Calculated properties

amorphous Si₃N₄ with surface densities of 4.3 NH₂ and 4.3 NH per nm², reaction N-H* + Hf(NMe2)4 → N-Hf(NMe2)3* + HNMe2 (Hf(NMe2)4 = tetrakis(dimethylamido)hafnium) at a full inhibitor layer of butylamine (bound by BuNH2 → C4H11N*; 1.7 per nm²), less one molecule per cell,, lateral cell area 1.16 nm², under 10 Pa of gas by transition-state theory on r²SCAN+rVV10 (remark: not checked against measurements; its edge-sharing tetrahedra may be unusually reactive; one patch of a glass that a learned potential made; the slab has a lower form; with estimated vibrations) → log10 of the net rate per site in s⁻¹ at 150 °C, ignoring competing reactions 4.1, log10 of the net rate per site in s⁻¹ at 250 °C, ignoring competing reactions 3.5, log10 of the net rate per site in s⁻¹ at 350 °C, ignoring competing reactions 2.1
cluster of 5 Ti atoms on the bare TiN(100) surface, before reaction with the surface by RPBE (remark: the same calculation in r2SCAN+rVV10 missed its lab check) → energy of the heaped or upright form less the flat-lying form 0.13 eV
SiH₂Cl₂(ads) → SiH₂Cl(ads) + Cl(ads) on TiSi₂(111) (C54 phase, Si termination, Si precoverage 8.8 nm⁻²), supercell area of 1.36 nm² by harmonic transition-state theory on RPBE//rev-vdW-DF2 → log10 of the reverse rate constant in s⁻¹ at 300 °C, per site at unit coverages 0.3, common logarithm of the reaction probability per molecule striking the surface from the gas at 300 °C -14.4
cyclo[C(CH(CH3)2)CH2CH2C(CH3)CHCH] adsorbed on Ru(10-11) by detailed balance with unit sticking on rev-vdW-DF2 (remark: this method missed its lab check on binding energies; some starts fell apart, so it may be short-lived) → log10 k_des(200 °C) in s⁻¹ -13.0, log10 k_des(300 °C) in s⁻¹ -7.4, log10 k_des(400 °C) in s⁻¹ -3.5
V_O near the a-SiO₂/a-InGaZnO₄ interface, model 2, 5.4 Å into the amorphous SiO2 from interface 1, total charge +1, reaction: Si-H-Si → Si-Si + H on a nearby anion by HISS + transition-state theory with a kT/h prefactor (remark: one path at one site in one model; the products have a lower arrangement; not checked against measurements) → zero-point-corrected log10 of the reverse reaction rate in s⁻¹ at 125 °C -8.8, zero-point-corrected log10 of the reverse reaction rate in s⁻¹ at 400 °C 0.3
rutile TiO₂ codoped with 1 N_O and 1 F_O per 16 f.u., lowest arrangement found, stress-free, space group Fmm2, the ideal rutile cell's axes a ≤ b, single domain at 0 K and fixed strain by DFT (LDA) (remark: the same calculation in r2SCAN+rVV10 missed its lab check; functionals disagree on how polar it is; the cell is polar, so this may be a frozen ferroelectric's response; undoped rutile TiO2 comes out much too soft) → differential permittivity along c averaged over fields from −1 to +1 MV/cm 215, electric-field-induced polarisation in the c direction at 1 MV/cm 18.93 μC/cm2, energy storage density at 1 MV/cm along c 8.37 J/cm³
aqueous reaction HF + H4O4Si2 (SMILES O[Si]1(O)O[SiH2]O1) → SiF(OH)2(OSiH2OH), 1 M in pure H2O, no dissociation, no explicit solvent waters by PBE0-D3(BJ)/SMD//B3LYP-D4 (remark: checked against only a few measurements; the continuum hydrates HF too weakly) → free-energy change ΔG from reactants to products at 25 °C -114.9 kJ mol⁻¹
amorphous In-Ga oxide (In:Ga = 1:2), O atom (bonded to 2 In and 2 Ga; 2.99 Å from the defect) at interstitial H (charge -1; as a hydroxyl; nearest metals In at 2.6 Å, In at 2.7 Å, Ga at 2.9 Å, Ga at 3.0 Å and Ga at 3.2 Å) by DFT-r2SCAN (remark: such values missed their lab check; a learned potential made the glass; metals trap two of the electrons, and in HSE06 such forms are almost never as stable as charge +1; includes a lasting rearrangement of the glass) → ¹⁷O quadrupole coupling C_Q (eQV_zz/h) -1.08 MHz, quadrupolar asymmetry parameter η_Q 0.81
wurtzite AlN:Ca (12.5% of cation sites) with compensating N vacancies (4.17% of N sites), fully relaxed Al₄₂Ca₆N₄₆ supercell, one special quasi-random structure by DFT-r2SCAN (remark: not checked against measurements) → a-axis length 3.182 angstrom, lattice constant c 5.018 angstrom
gaseous Si(NMe2)3(OiPr), name: tris(dimethylamino)(isopropoxy)silane by ωB97M-V without VV10//ωB97X-D3(BJ) (remark: not checked against measurements) → mean static electronic polarisability 24.5 Å^3
gas-phase dissociative electron attachment e⁻ + MgH(vinyl) → Mg(vinyl) + H⁻ by ωB97M-V//ωB97X-D3(BJ) (remark: not checked against measurements) → thermodynamic threshold energy at 0 K 2.30 eV
polar orthorhombic (Pca21) Hf0.5Zr0.5O2 with Sb on 18.8% of the cation sites and compensating vacancies on 4.69% of the O sites, stress-free, one quasi-random Hf13Zr13Sb6O61 cell by r²SCAN+rVV10 → Z*(Sb), mean 4.28 e, Z*(Hf), mean 5.30 e, Z*(Zr), mean 5.37 e, Z*(O), mean -2.69 e